Compound & Space group & System & Theory & Remark & Result \\
\hline
lone tungsten adatom on suspended monolayer graphene with a subnanometre one-ring pore (six C atoms removed) whose 6 edge atoms are each capped by one hydrogen atom & - & where it lands & r²SCAN+rVV10 & - & net Bader charge of W 0.70 e; Hirshfeld atomic spin moment, W 3.69 μ_B; total magnetic moment 4 μ_B; distance of closest approach between W and C atoms 2.18 angstrom \\
sulfur adatom on a clean iridium (111) surface & - & coverage 0.98 per nm² & rev-vdW-DF2 & the same calculation in r2SCAN+rVV10 missed its lab check & adsorption energy, defined as E(adsorbate/surface) − E(surface) − E(free adsorbate) -5.49 eV \\
a-InGaZnO$_4$ (low density, 5.24 g/cc) & - & In atom (bonded to 5 O; 3.38 Å from the defect) at interstitial H (charge +1; as a hydroxyl; nearest metals Ga at 2.5 Å, Zn at 2.5 Å, Zn at 2.9 Å, In at 3.1 Å and In at 3.4 Å) & r²SCAN & not checked against measurements; a learned potential made the glass; without the cell's charged background, about 0.2 eV higher per unit of positive charge; with the core hole its sign may differ & initial-state contribution to the In 1s binding energy shift from the average over In atoms in the defect-free film -0.19 eV; initial-state ΔBE(In 1s) vs. the same atom without the defect -0.01 eV \\
bare (100) face of TiN & - & reaction Ru(EtCp)(dmpd) → Ru(dmpd)* + EtCp* (Ru(EtCp)(dmpd) = (2,4-dimethylpentadienyl)(ethylcyclopentadienyl)ruthenium) at a full inhibitor layer of pyridine (bound by pyridine → C5H4N* + ½ H2; 4.5 per nm²), less one molecule per cell,, 1.78 nm² cell, gas at 10 Pa & transition-state theory on optB88-vdW//r²SCAN+rVV10 & not checked against measurements; from a constrained structure, not a true saddle; its electronic state is in doubt; with estimated vibrations & Arrhenius E$_a$ of the reaction from the adsorbed state at 250 °C 6.16 eV; log10 of the first-order rate constant for reaction of the adsorbed species, in s⁻¹, at 250 °C -45.4 \\
wurtzite AlN with Ca on 8.33% of the cation sites and Si on 8.33% of the cation sites & - & (0001) film at +3% biaxial strain, one quasi-random Al40Ca4Si4N48 cell, uniform polarization reversal through the layered hexagonal structure & GGA-PBEsol & not checked against measurements & polarization switching barrier 212.4 meV per formula unit; end-point energy difference of the switching path (final minus initial) at fixed dopant arrangement 3.0 meV per formula unit; P$_s$ along c (ΔP/2) 117.0 μC/cm2 \\
the reaction H2O* + Cl* → HCl* + OH* on Si-terminated tetragonal MoSi2(112) & - & - & harmonic transition-state theory on optB88-vdW//rev-vdW-DF2 & the same calculation in rev-vdW-DF2 missed its lab check on barriers & 300 °C reverse rate constant per site at unit coverages, log10(k/s⁻¹) 11.7 \\
amorphous oxide with a metal composition of In:Ga:Zn = 1:2:1 & - & In atom (neighbours O at 2.08, 2.08, 2.14, 2.19 and 2.20 Å; nearest metal Ga at 3.23 Å), defect-free, quenched sample 3 & r²SCAN & not checked against measurements; a learned potential made the glass & initial-state contribution to the In 1s binding energy shift from the average over In atoms in the defect-free film 0.35 eV \\
bare Cu(111) vs. a-HfO$_2$ (6.7 OH/nm²) & - & initial uptake of methoxo(methyl)bis(methylcyclopentadienyl)hafnium after the inhibitor pyridine (100 Pa; a full layer wherever it stays), precursor at 10 Pa & transition-state theory on r²SCAN+rVV10 (no better than guessing on published processes) & this method missed its lab check on sticking probabilities; first steps on ideal surfaces, not a film's selectivity; one patch of a glass that a learned potential made; this approach missed its lab check on selectivity; uptake on Cu(111) may be too low; uptake on HfO2 may be too low & decadic logarithm of the uptake rate ratio r(Cu(111))/r(HfO$_2$) at 250 °C -54.7 \\
an O vacancy with added H near the interface of amorphous Al2O3 on amorphous In3GaZn2O8 & - & 2.6 Å into the amorphous In3GaZn2O8 from interface 1 & HSE & one site in one model; the defect moves or rebonds away from this site; a lower structure may be missing; the passivant doesn't stay bonded at the defect; includes a wider rearrangement of the stack; its depth differs with its charge; not checked against measurements & detachment energy of hydrogen as a free atom when the Fermi level lies at the valence band edge of amorphous In$_3$GaZn$_2$O$_8$ 5.78 eV; dissociation energy for release of a free H atom, E$_F$ at midgap of a-In$_3$GaZn$_2$O$_8$ 4.65 eV \\
the reaction HCl* → Cl* + H* on Ni/Si-terminated NiSi(111) precovered with 3.5 Cl per nm² & - & 1.16 nm² cell & RPBE//rev-vdW-DF2 & the reactant is unbound in this method, so this means little & activation barrier relative to the adsorbed reactant 0.49 eV \\
the gas-phase reaction [In(OMe)]2 → 2 In(OMe) & - & - & a collision-limit estimate on ωB97M-V//PBE0-D3(BJ) & not checked against measurements & upper-limit estimate of log10(k$_∞$ / s⁻¹) at T = 200 °C 0.9; upper-limit estimate of log10(k$_∞$ / s⁻¹) at T = 300 °C 3.8; upper-limit estimate of log10(k$_∞$ / s⁻¹) at T = 400 °C 5.9 \\
CH2CH adsorbed on W(110) & - & - & r²SCAN+rVV10//rev-vdW-DF2 & the same calculation in rev-vdW-DF2 missed its lab check & formation energy ΔE$_f$ with respect to gaseous CH$_4$ and H$_2$ 0.53 eV \\
Ru single atom on defective free-standing 1H-WSe$_2$ monolayer with a four-atom vacancy (1 W + 3 neighbouring Se) cut from the upper side & - & - & rev-vdW-DF2 on r²SCAN+rVV10 geometries & not checked against measurements; assumes that the spin changes freely; leaving the opening costs more & top-to-bottom penetration barrier (E$_b$) from the as-landed adsorbed state 1.18 eV; penetration barrier from below, relative to the landing site 1.18 eV \\
hydroxylated α-Al$_2$O$_3$(0001) surface (15.3 bridging OH nm⁻²) & - & reaction O-AlMe(OiPr)* → O-AlHMe* + Me2C=O (β-hydride elimination; following O-H* + AlMe2(OiPr) → O-AlMe(OiPr)* + CH4; the grafted Al is bonded to one O and one OH of the surface), 1.37 nm² cell & HSE06-D3(BJ)//r²SCAN+rVV10 & not checked against measurements; a lower path may exist & activation energy E$_a$ 2.42 eV; reverse barrier from the adsorbed products 0.55 eV; overall activation energy, largest rise from any state to a later one, with desorption included 2.54 eV \\
twofold-coordinated N with a dangling bond (bonded to two Si) near the Si$_3$N$_4$/Si(001) interface & - & 0.7 Å into the Si from interface 1 & HSE & one site in one model & total spin magnetization in charge state +1 0.00 μ_B; N–Si bond length, the shortest bond of the N atom, in charge state +1 1.675 angstrom; IAO atomic charge of N for the defect in charge state +1 -1.02 e \\
gaseous MnBr(CO)5 & - & name: bromopentacarbonylmanganese & PBE0-D3(BJ)//ωB97X-D3(BJ) & not checked against measurements & electron affinity E(optimized neutral) − E(optimized anion) 1.68 eV; negative-ion vertical detachment energy 2.38 eV \\
hydroxylated ($\bar{1}$11) surface of monoclinic ZrO$_2$ with 4.5 bridging OH groups per nm² & - & O atom (in C6H18N3O3Zr; bonded to 2 O) of the adsorbed product of the step O-Zr(NMe2)3* + O3 → O-Zr(NMe2)2(NMeCH2-OOOH)* (earlier: Zr(NMe2)4 binds at O-H and loses NMe2 as HNMe2), coverage 0.75 per nm² & r²SCAN ΔSCF on r²SCAN+rVV10 geometries & not checked against measurements; the product may have lower forms & initial-state part of the O 1s shift (relative to O bonded to 2 O in gaseous O3) -4.53 eV \\
amorphous Ga-Zn-O with Ga:Zn = 5:1 & - & Ga atom (bonded to 5 O; 3.53 Å from the defect) at an O vacancy (charge 0; the missing O was bonded to 3 Ga; nearest metals Ga at 1.5 Å, Ga at 1.9 Å, Ga at 2.5 Å, Ga at 3.1 Å and Ga at 3.5 Å) & LAK on r²SCAN geometries & such values missed their lab check; a learned potential made the glass; the sign means little, as η is near 1 & ⁷¹Ga quadrupolar coupling constant C_Q 9.1 MHz \\
third transition state in the aqueous cleavage of the W-O bond of WO2(OH)-OWO2OH (a cluster model of WO3) by HO2⁻ (keeping its O-O bond) & - & 3 further explicit waters, etchant at 1 mol/L, a path on which the metal first binds the new group; at this point: W-O breaks & B3LYP-D4/C-PCM & - & tungsten–oxygen separation along the bond to the leaving group 3.009 angstrom; imaginary frequency (absolute value) 60 cm^-1 \\
amorphous In-Ga-O with In:Ga = 2:1 & - & O atom (bonded to 2 In and 1 Ga at 1.86 to 2.12 Å) (the higher in coupling of 2 such), defect-free, quenched sample 2 & r²SCAN & such values missed their lab check; a learned potential made the glass & ¹⁷O QCC (C_Q) 5.27 MHz; η$_Q$ 0.47 \\
MoN(CO) adsorbed on the Mo(110) surface & - & - & rev-vdW-DF2 & - & shortest bond from adsorbate Mo to surface Mo 2.49 angstrom; closest C(ads)–Mo(surf) contact 1.97 angstrom; closest N(ads)–Mo(surf) contact 2.07 angstrom; adsorbate Mo–C bond length 2.22 angstrom; adsorbate Mo–O bond length 2.21 angstrom; adsorbate C–O bond length 1.23 angstrom \\
gas-phase reaction Si(NCO)4 + HF → SiF(NCO)3 + HNCO & - & - & transition-state theory on r²SCAN-D4//PBE0-D3(BJ) & not checked against measurements; the barrier from the reactants' complex may be much higher & decadic logarithm of the rate per molecule (s⁻¹) at T = 200 °C with 100 Pa of the co-reactant -7.0; decadic logarithm of the rate per molecule (s⁻¹) at T = 300 °C with 100 Pa of the co-reactant -5.4; decadic logarithm of the rate per molecule (s⁻¹) at T = 400 °C with 100 Pa of the co-reactant -4.2 \\
Cu$_5$Ca & P6/mmm, #191 & r2SCAN structure & r²SCAN + Boltzmann transport with a constant relaxation time & this method missed its lab check on Hall coefficients for a constant mean free path & weak-field ordinary Hall coefficient at 295 K with the magnetic field along the a axis -0.312 ×10⁻¹⁰ m³/C; low-field ordinary Hall coefficient R$_H$ at 295 K for B ∥ c -2.45 ×10⁻¹⁰ m³/C; 295 K ordinary Hall coeff. (low field, avg. over directions, − for electrons, + for holes) -1.03 ×10⁻¹⁰ m³/C \\
fcc Rh(110) with 16.3 O atoms per nm², deposited at random and annealed & - & mean of 2 samples, 123 Å² surface cell & r²SCAN & - & average interfacial Rh-O bond length (added atoms to substrate) 2.01 angstrom \\